{"formula": "TiO2 (amorphous)", "case": "reaction Ti-O + NH3 → Ti-NH2 + H-O of one molecule with one Ti-O bond, at one 1.92 Å bond picked for a low transition state, with the attacked Ti bonded to 5 O, and the leaving O to 3 Ti at angles of 105° and 114° to the bond, at the transition state", "xc": "r2SCAN+rVV10", "remark": "a learned potential made the glass; other bonds change too; the attacked bond doesn't fully break", "Bader charge on the attacked Ti atom [e]": 2.30, "atoms-in-molecules (AIM) net charge of the leaving oxygen [e]": -1.32, "Bader charge on the N atom of the molecule [e]": -1.37, "transferred-H Bader charge [e]": 0.64}